Relaxed structures from a DFT study of interstitial H near the interface of amorphous Al2O3 on bixbyite In2O3(001)

They can include metastable forms and reference structures, such as a clean host or a free molecule. Learned potentials proposed many of the starting structures, and made any amorphous part.

A periodic cell (Al44HIn48O138, charge +1), relaxed in r2SCAN:
231
Lattice="10.1571 0 0 0 10.1571 0 0 0 26.5713" pbc="T T T"
O 6.492 4.038 0.121
O 1.966 4.525 0.276
O 3.882 9.484 0.342
In 2.682 7.779 0.944
In 7.878 2.703 1.111
In 0.084 4.971 1.074
In 7.602 7.763 1.136
In 0.215 9.841 1.058
In 5.294 0.58 1.242
In 2.707 2.79 1.232
In 5.348 5.439 1.252
O 9.317 1.248 2.092
O 1.2 6.444 2.134
O 6.31 9.103 2.134
O 4.205 4.038 2.228
O 4.007 6.798 2.331
O 1.721 9.174 2.408
O 3.665 1.341 2.545
O 8.744 4.139 2.479
O 6.795 6.343 2.522
O 9.075 8.665 2.463
O 6.508 1.746 2.622
O 1.375 3.634 2.683
In 7.827 0.125 3.315
In 2.658 5.248 3.303
In 0.48 7.764 3.639
In 9.978 2.674 3.675
In 5.519 7.761 3.661
In 4.92 2.679 3.756
In 2.667 0.153 3.984
In 7.791 5.223 4.053
O 1.348 1.697 4.833
O 6.444 3.673 4.832
O 9.109 6.808 4.796
O 4.007 8.724 4.759
O 8.742 1.265 4.871
O 3.658 4.138 4.905
O 1.732 6.353 4.875
O 6.794 9.193 4.856
O 6.319 6.437 5.236
O 1.252 9.105 5.208
O 4.106 1.333 5.28
O 9.205 4.025 5.261
In 0.152 0.487 6.213
In 2.688 2.701 6.211
In 7.777 2.686 6.225
In 5.22 4.893 6.229
In 0.162 5.579 6.204
In 2.673 7.771 6.203
In 7.758 7.776 6.197
In 5.233 9.962 6.203
O 6.338 1.352 7.209
O 1.269 4.041 7.199
O 4.099 6.429 7.192
O 9.186 9.113 7.181
O 8.732 6.352 7.543
O 3.648 9.194 7.546
O 1.722 1.274 7.583
O 9.112 1.716 7.648
O 6.794 4.112 7.563
O 1.344 6.807 7.644
O 6.419 8.743 7.63
O 4.023 3.652 7.678
In 7.756 0.156 8.405
In 2.683 5.233 8.421
In 0.509 2.691 8.74
In 4.868 7.774 8.73
In 9.954 7.77 8.739
In 5.569 2.699 8.775
In 2.686 0.156 9.09
In 7.766 5.238 9.072
O 6.411 6.811 9.837
O 4.017 1.719 9.94
O 9.128 3.652 9.851
O 1.344 8.747 9.869
O 8.729 9.203 9.943
O 6.794 1.268 9.987
O 1.716 4.113 9.978
O 3.642 6.363 9.962
O 6.377 4.047 10.32
O 9.19 6.415 10.312
O 4.111 9.132 10.32
O 1.24 1.353 10.369
In 7.829 2.693 11.24
In 7.73 7.769 11.245
In 5.183 0.506 11.314
In 2.67 2.68 11.332
In 0.136 4.866 11.28
In 5.245 5.588 11.28
In 2.691 7.808 11.276
In 0.15 9.954 11.285
O 4.09 4.051 12.193
O 1.24 6.414 12.288
O 6.379 9.23 12.285
O 9.109 1.296 12.409
O 6.253 2.045 12.59
O 8.747 4.081 12.635
O 6.794 6.386 12.605
O 9.201 8.621 12.605
O 4.036 6.893 12.682
O 1.7 9.159 12.665
O 1.343 3.633 12.757
O 3.611 1.308 12.858
In 2.701 5.304 13.349
H 6.421 1.531 13.403
In 7.938 10.021 13.524
In 9.995 2.719 13.929
In 0.489 7.649 13.857
In 5.513 7.731 13.948
In 4.706 2.801 13.972
In 7.849 5.293 14.137
In 2.553 0.049 14.273
O 3.779 4.391 14.831
O 8.934 6.951 14.866
O 6.995 8.893 14.947
O 5.886 1.193 15.031
O 4.167 9.053 14.983
O 1.075 1.41 15.087
O 6.642 3.566 15.086
O 8.7 1.098 15.214
O 2.028 6.347 15.211
O 6.129 6.151 15.266
O 9.274 4.111 15.354
O 1.107 8.924 15.465
Al 7.27 2.017 15.759
Al 4.831 0.155 16.025
Al 8.032 7.998 16.001
Al 0.002 0.163 16.132
O 3.439 1.293 16.151
Al 6.034 4.757 16.291
Al 3.008 4.964 16.311
O 1.568 3.888 16.391
Al 1.939 2.11 16.713
Al 0 4.764 16.728
Al 1.627 7.323 16.693
O 9.141 9.051 16.943
O 4.607 4.116 17.116
O 0.073 6.499 17.21
O 7.472 4.866 17.407
O 7.075 7.577 17.396
O 0.676 1.074 17.536
O 7.264 2.067 17.518
O 5.587 9.908 17.538
O 2.819 6.156 17.626
O 1.44 8.509 18.05
O 9.75 3.912 18.317
O 2.451 2.798 18.44
Al 7.987 3.438 18.436
Al 9.847 8.144 18.409
Al 7.593 6.295 18.452
Al 4.171 3.214 18.563
Al 5.853 8.291 18.582
Al 6.493 0.82 18.699
O 4.135 8.001 18.961
Al 0.764 0.711 19.288
O 5 1.814 19.361
Al 1.092 3.596 19.35
Al 3.334 6.221 19.406
O 6.2 6.604 19.422
Al 2.602 8.725 19.365
O 8.903 6.953 19.483
O 6.797 9.425 19.596
O 9.728 9.556 19.62
O 6.913 3.931 19.718
O 4.272 4.576 19.66
O 2.466 0.28 19.76
O 7.713 1.48 19.987
O 0.314 2.2 20.176
O 1.861 4.905 20.228
O 2.108 7.339 20.312
Al 5.937 5.336 20.622
Al 8.218 9.854 20.663
Al 3.946 1.02 20.776
Al 6.5 2.583 20.913
O 4.29 6.273 21.222
Al 8.571 6.797 21.288
Al 3.705 4.246 21.432
O 3.111 2.486 21.507
Al 9.29 2.288 21.581
Al 1.662 6.173 21.649
O 5.558 1.232 21.722
O 7.31 5.688 21.749
O 5.455 3.951 21.793
O 7.89 8.39 21.801
O 3.746 9.507 21.77
O 9.16 0.557 22.013
O 10.056 6.127 22.021
O 7.774 2.965 22.091
Al 3.993 7.73 22.204
O 0.164 3.405 22.515
O 2.498 4.687 22.679
Al 1.843 2.868 22.822
O 1.491 0.984 22.932
O 2.403 7.362 22.868
Al 6.949 4.242 23.093
Al 2.935 0.009 23.198
Al 0.003 0.089 23.395
Al 9.965 4.964 23.42
Al 6.945 8.306 23.352
Al 5.739 1.197 23.474
O 5.223 7.75 23.497
O 0.113 8.585 23.95
O 6.907 10.034 23.981
O 4.113 0.94 24.11
O 6.177 2.74 24.159
O 8.439 4.674 24.178
O 6.129 5.4 24.171
O 7.956 7.381 24.435
Al 1.762 7.72 24.545
O 1.676 3.162 24.602
O 0.866 5.883 24.572
O 2.502 9.367 24.655
O 9.499 1.071 24.777
Al 4.839 6.373 24.893
Al 2.338 4.884 25.166
O 4.119 4.598 25.308
Al 7.494 5.801 25.268
Al 7.934 0.367 25.375
Al 9.454 7.785 25.393
O 3.143 6.824 25.453
Al 0.48 2.263 25.572
Al 5.281 3.283 25.573
Al 3.24 0.487 25.746
O 6.03 6.747 26.291
O 0.884 8.087 26.322
O 8.616 9.16 26.305
O 4.232 2.019 26.429
O 1.603 1.181 26.527
O 6.95 1.186 26.517
O 8.799 6.35 26.544
O 9.6 3.235 26.557

A periodic cell (Al44HIn48O138, charge -1), relaxed in r2SCAN:
231
Lattice="10.1571 0 0 0 10.1571 0 0 0 26.5713" pbc="T T T"
O 6.549 3.989 0.136
O 1.953 4.506 0.183
O 3.871 9.406 0.326
In 2.65 7.709 0.916
In 0.095 4.925 1.025
In 7.88 2.653 1.141
In 7.592 7.702 1.134
In 0.206 9.784 1.067
In 2.709 2.787 1.18
In 5.303 5.381 1.184
In 5.266 0.524 1.252
O 9.308 1.2 2.093
O 1.184 6.401 2.119
O 6.303 9.057 2.121
O 4.194 3.995 2.218
O 3.989 6.751 2.294
O 1.716 9.119 2.401
O 3.643 1.312 2.524
O 8.754 4.116 2.471
O 6.758 6.287 2.493
O 9.064 8.617 2.455
O 6.49 1.698 2.625
O 1.369 3.606 2.635
In 7.82 0.088 3.323
In 2.645 5.214 3.3
In 0.478 7.727 3.643
In 5.5 7.72 3.646
In 9.978 2.66 3.67
In 4.903 2.651 3.754
In 2.65 0.132 3.974
In 7.781 5.203 4.038
O 3.993 8.698 4.735
O 1.344 1.691 4.816
O 6.433 3.66 4.809
O 9.093 6.79 4.786
O 6.776 9.162 4.837
O 8.736 1.255 4.853
O 3.647 4.12 4.893
O 1.724 6.335 4.866
O 9.203 4.016 5.245
O 6.308 6.418 5.216
O 1.24 9.095 5.194
O 4.081 1.312 5.261
In 0.147 0.486 6.216
In 2.678 2.692 6.224
In 7.769 2.686 6.223
In 5.212 4.886 6.233
In 0.144 5.572 6.222
In 2.663 7.765 6.211
In 7.742 7.763 6.202
In 5.22 9.949 6.197
O 6.326 1.354 7.152
O 1.264 4.041 7.199
O 4.093 6.433 7.188
O 9.171 9.111 7.156
O 6.795 4.125 7.543
O 8.718 6.352 7.537
O 3.63 9.201 7.531
O 1.709 1.273 7.566
O 9.114 1.721 7.625
O 1.325 6.812 7.635
O 6.398 8.739 7.608
O 4.019 3.658 7.659
In 7.743 0.164 8.397
In 2.679 5.242 8.438
In 0.489 2.7 8.768
In 5.572 2.708 8.777
In 4.852 7.797 8.758
In 9.937 7.788 8.757
In 2.674 0.175 9.105
In 7.756 5.259 9.096
O 9.108 3.68 9.844
O 6.408 6.846 9.844
O 6.796 1.302 9.905
O 4.002 1.75 9.915
O 1.323 8.761 9.878
O 8.71 9.206 9.919
O 1.706 4.137 9.981
O 3.62 6.399 9.96
O 1.256 1.367 10.338
O 6.354 4.089 10.292
O 9.183 6.459 10.311
O 4.081 9.165 10.312
In 5.19 0.553 11.316
In 7.793 2.745 11.291
In 0.137 4.918 11.292
In 5.242 5.629 11.294
In 2.668 7.843 11.314
In 7.714 7.813 11.309
In 0.102 9.992 11.296
In 2.664 2.691 11.361
O 4.109 4.073 12.165
O 6.293 9.18 12.235
O 9.175 1.355 12.291
O 1.226 6.458 12.348
O 6.354 1.865 12.539
O 8.748 4.253 12.588
O 6.772 6.391 12.633
O 4.006 6.902 12.689
O 9.086 8.767 12.659
O 1.665 9.215 12.671
O 1.33 3.663 12.76
O 3.602 1.35 12.85
In 2.709 5.286 13.395
In 7.671 0.198 13.485
In 0.382 7.758 13.827
In 4.948 2.799 13.852
In 9.935 2.771 13.922
In 5.481 7.779 13.94
H 8.108 2.437 14.086
In 7.85 5.331 14.195
In 2.525 0.137 14.278
O 3.814 4.287 14.824
O 8.92 6.998 14.944
O 6.941 8.945 14.87
O 4.148 9.148 14.982
O 5.917 1.303 15.11
O 1.04 1.463 15.122
O 6.639 3.688 15.116
O 6.039 6.22 15.3
O 2.12 6.312 15.258
O 8.679 0.763 15.427
O 9.356 4.219 15.426
O 1.137 8.908 15.473
Al 7.438 2.082 15.639
Al 4.827 0.275 15.997
Al 7.989 8.134 15.964
Al 10.15 0.104 16.186
O 3.393 1.292 16.254
Al 5.986 4.805 16.291
Al 3.096 4.99 16.299
O 1.65 3.93 16.498
Al 1.91 2.128 16.739
Al 1.755 7.376 16.669
Al 0.106 4.814 16.792
O 9.174 8.949 17.029
O 4.616 4.127 17.174
O 0.263 6.511 17.322
O 6.982 7.665 17.346
O 7.462 4.947 17.394
O 7.376 2.157 17.479
O 5.638 10.062 17.492
O 0.663 1.073 17.575
O 3.095 6.287 17.587
O 1.49 8.58 18.019
Al 8.021 3.546 18.39
O 9.796 3.982 18.401
Al 7.431 6.37 18.398
Al 9.913 8.058 18.395
Al 5.86 8.53 18.424
O 2.43 2.792 18.545
Al 6.597 0.929 18.637
Al 4.146 3.222 18.596
O 4.226 8.247 18.978
O 5.917 6.468 19.249
Al 0.768 0.688 19.304
Al 3.871 6.418 19.284
Al 2.613 8.753 19.33
O 5.045 1.846 19.39
O 8.762 6.954 19.441
Al 1.099 3.572 19.474
O 6.865 9.466 19.517
O 6.917 3.917 19.703
O 4.203 4.568 19.723
O 9.787 9.48 19.678
O 2.467 0.277 19.806
O 7.747 1.471 20.01
O 2.224 7.24 20.127
O 0.298 2.155 20.221
O 1.814 4.699 20.643
Al 5.91 5.255 20.609
Al 8.236 9.859 20.639
Al 3.963 1.004 20.77
Al 6.503 2.553 20.892
O 4.388 6.32 21.225
Al 8.5 6.813 21.243
Al 1.57 6.294 21.449
O 3.113 2.414 21.546
Al 3.629 4.215 21.495
Al 9.304 2.272 21.618
O 5.577 1.188 21.729
O 7.261 5.702 21.7
O 5.446 3.907 21.788
O 7.836 8.397 21.78
O 3.754 9.464 21.78
O 10.006 6.164 21.947
O 9.135 0.538 22.041
O 7.782 2.971 22.082
Al 4.005 7.706 22.224
O 0.21 3.378 22.576
O 2.358 7.292 22.756
O 1.472 0.918 22.938
Al 1.896 2.79 22.911
Al 6.908 4.209 23.076
O 2.8 4.459 23.074
Al 2.928 10.13 23.182
Al 6.922 8.295 23.346
Al 10.144 0.04 23.396
Al 9.946 4.966 23.358
Al 5.72 1.167 23.476
O 5.21 7.74 23.534
O 0.104 8.529 23.926
O 6.885 10.007 23.996
O 4.095 0.894 24.115
O 8.419 4.676 24.122
O 6.164 2.708 24.165
O 6.103 5.37 24.152
O 7.946 7.361 24.41
O 0.875 5.826 24.492
Al 1.746 7.626 24.481
O 2.508 9.278 24.613
O 1.7 2.984 24.687
O 9.48 1 24.791
Al 4.849 6.35 24.904
Al 2.417 4.763 25.019
Al 7.489 5.778 25.237
O 3.142 6.76 25.35
Al 7.911 0.321 25.389
Al 9.444 7.748 25.38
Al 0.459 2.167 25.607
Al 5.327 3.209 25.628
O 4.209 4.582 25.55
Al 3.218 0.408 25.737
O 6.054 6.726 26.276
O 0.879 8.022 26.291
O 8.605 9.111 26.306
O 4.23 1.944 26.429
O 6.926 1.151 26.521
O 8.799 6.309 26.509
O 1.581 1.073 26.552
O 9.583 3.167 26.558

A periodic cell (Al44HIn48O138, charge -1), relaxed in r2SCAN:
231
Lattice="10.1571 0 0 0 10.1571 0 0 0 26.5713" pbc="T T T"
O 9.578 3.177 0
O 6.551 4.003 0.145
O 1.951 4.517 0.198
O 3.868 9.41 0.339
In 2.644 7.715 0.935
In 0.092 4.931 1.043
In 0.202 9.792 1.085
In 7.876 2.661 1.156
In 2.706 2.795 1.195
In 5.3 5.39 1.197
In 7.59 7.71 1.151
In 5.262 0.528 1.266
O 9.303 1.207 2.104
O 1.181 6.408 2.132
O 6.3 9.063 2.135
O 4.193 3.999 2.228
O 3.986 6.756 2.306
O 1.712 9.125 2.413
O 3.638 1.315 2.535
O 8.752 4.122 2.483
O 6.756 6.292 2.505
O 9.062 8.623 2.47
O 6.487 1.701 2.635
O 1.364 3.612 2.646
In 7.815 0.091 3.338
In 2.644 5.218 3.313
In 9.976 2.663 3.684
In 0.475 7.731 3.659
In 5.501 7.721 3.662
In 4.899 2.652 3.766
In 2.65 0.132 3.989
In 7.778 5.206 4.052
O 3.991 8.696 4.744
O 1.341 1.689 4.824
O 6.43 3.66 4.813
O 9.091 6.791 4.799
O 8.735 1.254 4.864
O 3.644 4.118 4.9
O 1.722 6.337 4.875
O 6.775 9.161 4.853
O 6.308 6.418 5.228
O 1.24 9.093 5.207
O 4.081 1.308 5.273
O 9.199 4.017 5.254
In 0.145 0.482 6.227
In 2.675 2.69 6.234
In 7.762 2.685 6.228
In 5.208 4.882 6.243
In 0.146 5.571 6.232
In 2.667 7.758 6.224
In 7.742 7.76 6.221
In 5.216 9.942 6.215
O 6.323 1.349 7.163
O 1.264 4.04 7.193
O 4.094 6.426 7.196
O 9.171 9.108 7.174
O 6.792 4.12 7.544
O 3.633 9.189 7.539
O 1.703 1.267 7.575
O 9.105 1.721 7.629
O 8.723 6.35 7.55
O 1.329 6.808 7.645
O 6.4 8.733 7.631
O 4.014 3.652 7.667
In 7.739 0.166 8.406
In 2.685 5.239 8.463
In 0.473 2.707 8.759
In 5.56 2.7 8.784
In 4.858 7.771 8.782
In 9.952 7.784 8.771
In 2.673 0.157 9.106
In 7.75 5.25 9.1
O 6.785 1.291 9.924
O 3.995 1.726 9.915
O 9.089 3.669 9.862
O 6.416 6.817 9.86
O 1.33 8.756 9.897
O 8.735 9.236 9.933
O 1.661 4.129 9.957
O 3.639 6.389 9.976
O 1.232 1.361 10.334
O 6.351 4.063 10.287
O 9.191 6.448 10.321
O 4.085 9.155 10.316
In 5.178 0.543 11.335
In 2.629 2.672 11.341
In 7.774 2.742 11.303
In 0.131 4.896 11.307
In 2.695 7.817 11.318
In 7.73 7.846 11.269
In 0.129 10.01 11.327
In 5.309 5.581 11.399
O 3.942 4.118 12.042
O 6.272 9.157 12.232
O 1.221 6.457 12.344
O 9.206 1.396 12.397
O 6.465 1.743 12.601
O 8.775 4.144 12.64
O 6.853 6.526 12.637
O 4.032 6.897 12.723
O 9.111 8.794 12.659
O 1.702 9.217 12.67
O 3.66 1.383 12.848
O 1.323 3.654 12.759
H 6.172 4.292 13.004
In 7.681 0.15 13.434
In 2.701 5.276 13.384
In 5.074 2.942 13.731
In 0.397 7.747 13.826
In 9.984 2.765 13.949
In 5.514 7.796 13.945
In 7.804 5.297 14.129
In 2.578 0.144 14.258
O 3.841 4.306 14.817
O 8.911 6.975 14.901
O 6.981 9.005 14.903
O 4.16 9.131 15.02
O 1.095 1.463 15.123
O 8.704 1.14 15.231
O 5.814 1.339 15.165
O 6.834 3.604 15.26
O 6.093 6.187 15.306
O 2.106 6.327 15.253
O 9.416 4.231 15.359
O 1.12 8.947 15.446
Al 7.275 2.004 15.839
Al 8.002 8.09 15.937
Al 10.153 0.208 16.107
Al 4.783 0.267 16.06
Al 6.049 4.771 16.307
Al 3.113 5.003 16.285
O 3.359 1.241 16.383
O 1.663 3.947 16.504
Al 1.732 7.392 16.656
Al 1.915 2.15 16.775
Al 0.103 4.835 16.759
O 9.138 9.078 16.924
O 4.646 4.127 17.176
O 0.2 6.561 17.274
O 7.497 4.936 17.437
O 7.043 7.667 17.361
O 5.66 10.036 17.52
O 0.61 1.129 17.561
O 7.381 2.094 17.609
O 3.065 6.286 17.589
O 1.456 8.602 18
Al 9.862 8.141 18.337
Al 8.04 3.542 18.436
O 9.807 4.008 18.395
Al 7.467 6.368 18.419
Al 5.867 8.483 18.45
O 2.421 2.813 18.567
Al 4.144 3.229 18.598
Al 6.55 0.89 18.732
O 4.203 8.247 18.959
O 5.936 6.497 19.245
Al 0.735 0.724 19.29
Al 3.83 6.428 19.289
Al 2.59 8.771 19.309
O 5.014 1.839 19.408
O 8.78 6.994 19.45
Al 1.093 3.6 19.486
O 6.834 9.433 19.574
O 9.739 9.525 19.636
O 6.916 3.912 19.731
O 4.206 4.583 19.723
O 2.428 0.29 19.804
O 7.707 1.446 20.089
O 2.206 7.263 20.121
O 0.265 2.186 20.219
Al 5.902 5.276 20.61
O 1.817 4.726 20.651
Al 8.224 9.863 20.672
Al 3.931 1.018 20.784
Al 6.489 2.567 20.937
O 4.381 6.347 21.213
Al 8.502 6.831 21.25
O 3.09 2.434 21.548
Al 3.618 4.23 21.503
Al 1.558 6.322 21.45
Al 9.296 2.279 21.642
O 7.258 5.72 21.696
O 5.542 1.213 21.756
O 5.437 3.932 21.8
O 7.847 8.408 21.809
O 3.736 9.483 21.783
O 10.001 6.175 21.957
O 9.154 0.541 22.056
O 7.777 2.983 22.114
Al 4 7.724 22.226
O 0.208 3.391 22.587
O 2.354 7.306 22.758
Al 1.893 2.805 22.93
O 1.475 0.933 22.961
Al 6.902 4.228 23.094
O 2.803 4.468 23.09
Al 2.926 10.139 23.201
Al 10.151 0.048 23.419
Al 9.943 4.979 23.37
Al 6.919 8.307 23.365
Al 5.71 1.179 23.5
O 5.203 7.758 23.537
O 0.102 8.535 23.941
O 6.882 10.021 24.009
O 4.089 0.901 24.138
O 8.414 4.694 24.134
O 6.152 2.725 24.179
O 6.1 5.393 24.16
O 7.94 7.375 24.43
O 0.872 5.838 24.502
Al 1.741 7.632 24.491
O 2.503 9.283 24.627
O 1.694 3 24.703
O 9.478 1.01 24.805
Al 4.844 6.362 24.917
Al 2.417 4.777 25.035
Al 7.483 5.79 25.256
Al 7.909 0.331 25.404
O 3.137 6.765 25.354
Al 9.441 7.758 25.398
Al 0.456 2.178 25.623
Al 5.323 3.217 25.649
O 4.21 4.593 25.567
Al 3.211 0.413 25.755
O 6.048 6.738 26.289
O 0.877 8.03 26.306
O 8.602 9.123 26.322
O 4.226 1.952 26.446
O 6.919 1.164 26.529
O 8.796 6.319 26.524
O 1.578 1.081 26.564

A periodic cell (Al44HIn48O138, net moment 1 μB), relaxed in r2SCAN:
231
Lattice="10.1571 0 0 0 10.1571 0 0 0 26.5713" pbc="T T T"
O 6.498 4.048 0.099
O 1.963 4.516 0.259
O 3.885 9.481 0.326
In 2.681 7.778 0.942
In 7.879 2.704 1.105
In 0.088 4.966 1.077
In 7.608 7.762 1.135
In 0.216 9.841 1.055
In 5.294 0.578 1.237
In 2.71 2.791 1.23
In 5.356 5.441 1.252
O 9.316 1.25 2.075
O 1.206 6.446 2.12
O 6.312 9.102 2.12
O 4.209 4.035 2.214
O 4.012 6.798 2.318
O 1.725 9.175 2.392
O 3.667 1.34 2.531
O 8.742 4.14 2.466
O 6.801 6.344 2.512
O 9.08 8.667 2.45
O 6.51 1.748 2.606
O 1.371 3.641 2.668
In 7.829 0.126 3.312
In 2.663 5.25 3.303
In 0.483 7.764 3.636
In 9.981 2.674 3.672
In 5.522 7.763 3.66
In 4.923 2.678 3.752
In 2.67 0.153 3.979
In 7.794 5.223 4.051
O 4.005 8.725 4.747
O 1.353 1.699 4.818
O 6.449 3.674 4.821
O 9.11 6.809 4.784
O 6.794 9.194 4.844
O 8.745 1.266 4.859
O 3.661 4.138 4.892
O 1.733 6.354 4.865
O 9.209 4.024 5.248
O 6.321 6.437 5.224
O 1.252 9.106 5.194
O 4.109 1.334 5.267
In 0.156 0.486 6.209
In 2.691 2.701 6.207
In 7.779 2.687 6.222
In 5.223 4.895 6.226
In 0.164 5.579 6.202
In 2.675 7.773 6.199
In 7.761 7.777 6.193
In 5.235 9.965 6.2
O 6.339 1.354 7.203
O 1.272 4.041 7.192
O 4.101 6.432 7.185
O 9.19 9.113 7.175
O 8.735 6.351 7.534
O 3.651 9.197 7.537
O 1.723 1.273 7.572
O 9.114 1.717 7.639
O 6.795 4.114 7.555
O 1.348 6.808 7.637
O 6.422 8.743 7.621
O 4.024 3.653 7.669
In 7.758 0.157 8.402
In 2.686 5.234 8.419
In 0.51 2.692 8.735
In 4.872 7.775 8.724
In 9.959 7.771 8.735
In 5.569 2.7 8.771
In 2.688 0.158 9.084
In 7.77 5.238 9.065
O 9.13 3.656 9.846
O 6.415 6.81 9.832
O 4.018 1.721 9.94
O 1.346 8.749 9.869
O 8.73 9.206 9.942
O 6.796 1.266 9.986
O 1.718 4.116 9.978
O 3.646 6.362 9.961
O 6.381 4.045 10.318
O 9.193 6.419 10.309
O 4.115 9.13 10.315
O 1.241 1.357 10.364
In 7.836 2.692 11.233
In 7.731 7.77 11.237
In 5.186 0.505 11.306
In 2.67 2.68 11.329
In 0.14 4.871 11.275
In 5.25 5.588 11.273
In 2.693 7.809 11.271
In 0.151 9.957 11.278
O 4.095 4.052 12.195
O 1.241 6.416 12.294
O 6.375 9.228 12.293
O 9.115 1.299 12.417
O 6.259 2.05 12.594
O 8.753 4.083 12.636
O 6.795 6.389 12.607
O 9.199 8.62 12.605
O 4.037 6.896 12.685
O 1.698 9.16 12.67
O 1.352 3.636 12.766
O 3.613 1.31 12.866
In 2.707 5.306 13.345
H 6.431 1.531 13.4
In 7.941 10.022 13.519
In 0.486 7.654 13.85
In 9.999 2.722 13.924
In 5.515 7.741 13.94
In 4.712 2.811 13.958
In 7.856 5.299 14.131
In 2.556 0.051 14.268
O 3.795 4.404 14.835
O 8.938 6.954 14.88
O 5.879 1.204 15.047
O 6.994 8.904 14.952
O 4.164 9.054 14.999
O 1.081 1.411 15.097
O 6.653 3.571 15.09
O 8.703 1.098 15.226
O 2.034 6.342 15.223
O 6.136 6.164 15.272
O 9.284 4.117 15.359
O 1.11 8.919 15.474
Al 7.272 2.018 15.76
Al 4.827 0.161 16.033
Al 8.028 8.005 15.999
Al 0.001 0.165 16.132
O 3.438 1.292 16.185
Al 6.03 4.762 16.279
Al 3.01 4.978 16.306
O 1.577 3.893 16.404
Al 1.938 2.11 16.715
Al 0.011 4.774 16.725
Al 1.632 7.339 16.685
O 9.142 9.052 16.948
O 4.612 4.121 17.119
O 0.084 6.507 17.222
O 7.468 4.875 17.405
O 7.075 7.588 17.399
O 0.671 1.078 17.541
O 7.271 2.069 17.523
O 5.588 9.911 17.545
O 2.829 6.167 17.629
O 1.444 8.517 18.054
O 9.75 3.922 18.316
O 2.451 2.795 18.449
Al 7.987 3.452 18.423
Al 7.589 6.302 18.448
Al 9.852 8.139 18.404
Al 4.17 3.213 18.556
Al 5.851 8.298 18.58
Al 6.499 0.822 18.699
O 4.138 8.009 18.971
Al 0.762 0.709 19.285
Al 1.09 3.596 19.346
O 5.005 1.818 19.363
Al 3.339 6.225 19.402
O 6.196 6.604 19.419
Al 2.602 8.727 19.369
O 8.899 6.953 19.482
O 6.798 9.425 19.599
O 9.73 9.551 19.623
O 6.916 3.927 19.714
O 4.272 4.575 19.657
O 2.464 0.282 19.763
O 7.716 1.473 19.996
O 0.311 2.199 20.172
O 1.861 4.903 20.227
O 2.106 7.337 20.31
Al 5.935 5.331 20.614
Al 8.22 9.85 20.662
Al 3.944 1.021 20.771
Al 6.496 2.58 20.908
O 4.287 6.271 21.219
Al 8.568 6.795 21.284
Al 3.7 4.247 21.424
O 3.109 2.486 21.503
Al 9.28 2.284 21.571
Al 1.659 6.171 21.646
O 5.553 1.23 21.72
O 7.309 5.683 21.741
O 5.452 3.949 21.785
O 7.889 8.386 21.798
O 3.743 9.505 21.763
O 9.159 0.554 22.011
O 10.053 6.123 22.014
O 7.769 2.962 22.088
Al 3.991 7.729 22.2
O 0.158 3.402 22.503
O 2.494 4.686 22.672
Al 1.837 2.866 22.811
O 1.49 0.981 22.92
O 2.4 7.362 22.863
Al 6.945 4.24 23.088
Al 2.933 0.006 23.191
Al 6.943 8.303 23.349
Al 0.004 0.087 23.392
Al 9.96 4.959 23.414
Al 5.738 1.195 23.471
O 5.221 7.753 23.488
O 0.109 8.582 23.938
O 6.908 10.033 23.974
O 4.111 0.936 24.102
O 6.173 2.741 24.149
O 8.433 4.67 24.17
O 6.127 5.402 24.157
O 7.955 7.374 24.425
Al 1.759 7.718 24.543
O 1.673 3.158 24.588
O 0.864 5.878 24.558
O 2.498 9.367 24.647
O 9.501 1.071 24.768
Al 4.836 6.367 24.887
Al 2.337 4.882 25.154
O 4.116 4.593 25.287
Al 7.487 5.794 25.268
Al 7.935 0.368 25.369
O 3.14 6.819 25.44
Al 9.45 7.78 25.386
Al 0.482 2.264 25.568
Al 5.28 3.282 25.567
Al 3.239 0.488 25.74
O 6.026 6.744 26.278
O 0.884 8.08 26.305
O 8.616 9.159 26.293
O 4.232 2.019 26.417
O 1.605 1.181 26.513
O 6.946 1.193 26.5
O 9.597 3.239 26.542
O 8.797 6.349 26.533
